1. Al3InP2As2 in Pmm2: r2SCAN aggregate shear-wave velocity VS 3.422 km/s, ΘD (elastic) 399.2 K